With r2SCAN+rVV10, we obtain for AlAsS3 (C2/m, #12) an electron mass (along b) of 0.15 m_e, an electron mass (at 3° from the normal to the bc plane) of 0.89 m_e and an electron mass (at 3° from c) of 4.6 m_e.
With DFT (r2SCAN), we obtain for RbCO2F (P2_1/m, #11) an electron mass (at 24° from [101]) of 0.54 m_e, an electron mass (along [10−1]) of 0.68 m_e and an electron mass (along b) of 0.72 m_e.
Calculations on Ce4AuN4Br3 (Amm2, #38) with DFT (r2SCAN) yield an electron mass (along b) of 34 m_e and an electron mass (along a) of 41 m_e.
Calculations on Li6CuF8 (I4/mmm, #139) with DFT (r2SCAN) yield an electron mass (in the ab plane) of 5.0 m_e.
With DFT (r2SCAN), we obtain for potassium tetrafluorochlorate (KClF4) (I4/mcm, #140) an electron mass (in the ab plane) of 2.0 m_e and an electron mass (along c) of 1.8 m_e.
With r2SCAN+rVV10, we obtain for K3Er3ZrSe8 (R-3m, #166) an electron mass (in the ab plane) of 0.67 m_e and an electron mass (along c) of 1.7 m_e.
Calculations on C6H8CdI2N4 (C2/c, #15) with r2SCAN+rVV10 yield an electron mass (along b) of 0.76 m_e and an electron mass (at 24° from c) of 15 m_e.
Calculations on CoTiI6 (C2/m, #12) with r2SCAN+U+rVV10 yield an electron mass (normal to the ab plane) of 2.2 m_e, an electron mass (along a) of 15 m_e and an electron mass (along b) of 15 m_e.